a-Ga-Zn-O (cation ratio Ga:Zn = 5:1), O atom (bonded to 3 Ga; 1.63 Å from the defect) at an O vacancy with two H 2.7 and 4.2 Å away (charge +2; as one H on metal and a hydroxyl; the missing O was bonded to 3 Ga; the metals nearest to the vacant site are Ga at 2.0 Å, Ga at 2.1 Å, Ga at 2.4 Å, Ga at 2.8 Å and Ga at 3.4 Å)
functional: LAK on r2SCAN geometries
remark: such values missed their lab check; a learned potential made the glass
quadrupole coupling C_Q of ¹⁷O: 5.83 MHz

amorphous In-Ga-Zn oxide (In:Ga:Zn = 5:1:6), O atom (bonded to 2 In and 2 Zn; to 2 In and 1 Zn without the defect; 3.92 Å from the defect) at an O vacancy holding one H (charge -1; as H on metal; the missing O was bonded to 3 In and 1 Ga; nearest metals In at 2.2 Å, In at 2.6 Å, Ga at 2.7 Å, In at 2.8 Å and In at 3.3 Å)
functional: r2SCAN meta-GGA
remark: such values missed their lab check; a learned potential made the glass; it may ionize in a larger cell; metals trap two of the electrons, and in HSE06 such forms are almost never as stable as charge +1
quadrupole coupling C_Q of ¹⁷O: 2.61 MHz
field-gradient asymmetry η: 0.85

amorphous In-Ga-Zn-O (In:Ga:Zn = 10:1:1), O atom (bonded to 3 In; 3.67 Å from the defect) at an O vacancy (charge 0; the missing O was bonded to 4 In; nearest metals In at 1.8 Å, In at 2.0 Å, In at 2.4 Å, In at 2.7 Å and In at 3.9 Å)
functional: LAK on r2SCAN geometries
remark: such values missed their lab check; a learned potential made the glass
quadrupole coupling C_Q of ¹⁷O: 3.81 MHz

a-In-Zn-O (cation ratio In:Zn = 5:1), O atom (bonded to 3 In; to 4 In without the defect; 2.60 Å from the defect) at an O vacancy (charge +2; the missing O was bonded to 4 In; nearest metals In at 2.4 Å, In at 2.4 Å, In at 2.6 Å, In at 2.7 Å and In at 3.6 Å)
functional: LAK on r2SCAN geometries
remark: such values missed their lab check; a learned potential made the glass
quadrupole coupling C_Q of ¹⁷O: 4.68 MHz

a-In-Zn-O (cation ratio In:Zn = 1:5), O atom (bonded to 4 Zn; 2.85 Å from the defect) at an O vacancy holding two H (charge 0; as two H on metals; the missing O was bonded to 2 In and 2 Zn; nearest metals Zn at 2.1 Å, Zn at 2.1 Å, In at 2.2 Å, In at 2.8 Å and Zn at 3.2 Å)
functional: r2SCAN meta-GGA
remark: such values missed their lab check; a learned potential made the glass; the sign means little, as η is near 1
quadrupole coupling C_Q of ¹⁷O: 1.54 MHz
field-gradient asymmetry η: 0.93

a-In-Ga-O (cation ratio In:Ga = 1:1), O atom (bonded to 3 Ga; 3.81 Å from the defect) at an O vacancy (charge +2; the missing O was bonded to 1 In and 2 Ga; nearest metals In at 2.2 Å, Ga at 2.4 Å, Ga at 2.8 Å, In at 2.9 Å and In at 3.4 Å)
functional: r2SCAN meta-GGA
remark: such values missed their lab check; a learned potential made the glass; includes a lasting rearrangement of the glass
quadrupole coupling C_Q of ¹⁷O: 4.94 MHz
field-gradient asymmetry η: 0.57

a-In-Ga-O (cation ratio In:Ga = 3:1), O atom (bonded to 4 In; 1.98 Å from the defect) at interstitial H (charge +1; as a hydroxyl; nearest metals In at 2.7 Å, In at 2.7 Å, In at 2.8 Å, In at 2.9 Å and In at 3.0 Å)
functional: HSE06 on r2SCAN geometries
remark: such values missed their lab check; a learned potential made the glass; includes a lasting rearrangement of the glass
quadrupole coupling C_Q of ¹⁷O: -2.70 MHz

amorphous In-Ga-Zn oxide (In:Ga:Zn = 2:3:1), O atom (bonded to 3 In and 1 Zn; 3.14 Å from the defect) at an O vacancy (charge +2; the missing O was bonded to 4 In; nearest metals In at 2.2 Å, In at 2.4 Å, In at 2.6 Å, Ga at 2.7 Å and In at 2.8 Å)
functional: r2SCAN meta-GGA
remark: such values missed their lab check; a learned potential made the glass
quadrupole coupling C_Q of ¹⁷O: -1.80 MHz
field-gradient asymmetry η: 0.59

a-In-Ga-O (cation ratio In:Ga = 2:1), O atom (bonded to 4 In; 3.75 Å from the defect) at two interstitial H from a split H2 (charge 0; as one H on metal and a hydroxyl; the metals nearest to either H are In at 1.7 Å, Ga at 2.5 Å, In at 2.7 Å, In at 2.8 Å and In at 3.0 Å)
functional: r2SCAN meta-GGA
remark: such values missed their lab check; a learned potential made the glass
quadrupole coupling C_Q of ¹⁷O: -2.84 MHz
field-gradient asymmetry η: 0.63

amorphous In-Ga-Zn-O (In:Ga:Zn = 4:2:3), O atom (bonded to 1 In and 2 Zn; to 2 In and 2 Zn without the defect; 3.04 Å from the defect) at an O vacancy holding one H (charge -1; as H on metal; the missing O was bonded to 3 In and 1 Zn; nearest metals In at 2.0 Å, In at 2.0 Å, Zn at 2.3 Å, In at 2.7 Å and Zn at 3.2 Å)
functional: r2SCAN meta-GGA
remark: such values missed their lab check; a learned potential made the glass; it may ionize in a larger cell; metals trap two of the electrons, and in HSE06 such forms are almost never as stable as charge +1
quadrupole coupling C_Q of ¹⁷O: 3.15 MHz
field-gradient asymmetry η: 0.43

amorphous In-Ga-Zn-O (In:Ga:Zn = 1:3:2), O atom (bonded to 2 In and 2 Zn; 3.60 Å from the defect) at interstitial H (charge +1; as a hydroxyl; nearest metals Zn at 2.4 Å, In at 2.5 Å, Zn at 2.6 Å, Ga at 2.8 Å and Zn at 3.5 Å)
functional: LAK on r2SCAN geometries
remark: such values missed their lab check; a learned potential made the glass
quadrupole coupling C_Q of ¹⁷O: -1.63 MHz

amorphous InGaZnO4 of low density (5.53 g/cm³), O atom (bonded to 4 In; 3.60 Å from the defect) at an O vacancy with one H 2.6 Å away (charge -1; as H on metal; the missing O was bonded to 2 In and 1 Zn; the metals nearest to the vacant site are In at 1.5 Å, In at 1.9 Å, Zn at 3.3 Å, Zn at 3.4 Å and Zn at 3.5 Å)
functional: LAK on r2SCAN geometries
remark: such values missed their lab check; a learned potential made the glass; the structure isn't a minimum in HSE06; metals trap two of the electrons, and in HSE06 such forms are almost never as stable as charge +1
quadrupole coupling C_Q of ¹⁷O: 2.15 MHz

amorphous Ga-Zn oxide (Ga:Zn = 1:5), O atom (bonded to 1 Ga and 2 Zn; 3.53 Å from the defect) at an O vacancy holding one H (charge +1; as H on metal; the missing O was bonded to 2 Ga and 1 Zn; nearest metals Ga at 1.9 Å, Ga at 2.0 Å, Zn at 2.6 Å, Zn at 3.0 Å and Zn at 3.4 Å)
functional: LAK on r2SCAN geometries
remark: such values missed their lab check; a learned potential made the glass
quadrupole coupling C_Q of ¹⁷O: 5.15 MHz

a-Ga-Zn-O (cation ratio Ga:Zn = 2:1), O atom (bonded to 3 Ga; 3.95 Å from the defect) at interstitial H (charge -1; as H on metal; nearest metals Ga at 1.7 Å, Zn at 1.8 Å, Ga at 2.2 Å, Zn at 3.0 Å and Ga at 3.1 Å)
functional: r2SCAN meta-GGA
remark: such values missed their lab check; a learned potential made the glass; usually not the lowest form at this charge
quadrupole coupling C_Q of ¹⁷O: 3.71 MHz
field-gradient asymmetry η: 0.29

amorphous In-Ga-Zn-O (In:Ga:Zn = 1:4:1), O atom (bonded to 3 Ga at 1.84 to 1.98 Å), defect-free, melt-quenched sample 3
functional: r2SCAN with semicore states
remark: such values missed their lab check; a learned potential made the glass
quadrupole coupling C_Q of ¹⁷O: 5.25 MHz

amorphous form of Ga2O3, O atom (bonded to 3 Ga at 1.80 to 1.92 Å), defect-free, melt-quenched sample 5
functional: LAK on r2SCAN geometries
remark: such values missed their lab check; a learned potential made the glass
quadrupole coupling C_Q of ¹⁷O: 4.49 MHz